compound & system & functional & remark & ¹⁷O isotropic hyperfine coupling constant [MHz] & principal ¹⁷O HFCC (smallest in magnitude) [MHz] & intermediate-magnitude principal value of the ¹⁷O hyperfine tensor [MHz] & ¹⁷O HFC tensor principal value of greatest magnitude [MHz] \\
\hline
a-InGaZnO4 at a low density of 4.75 g/cm³ & O atom (neighbours Ga at 1.84 Å (which has 4 O), Ga at 1.88 Å (3 O), Ga at 1.94 Å (4 O); 2.72 Å from the defect) at an O vacancy (charge +1; the missing O was bonded to 2 In and 1 Ga; nearest metals Ga at 1.8 Å, In at 2.3 Å, In at 2.6 Å, Zn at 2.7 Å and Ga at 3.1 Å) & r2SCAN meta-GGA & not checked against measurements; a learned potential made the glass; this form is never the stable one in HSE06 & -61.4 & -50.2 & -50.7 & -83.4 \\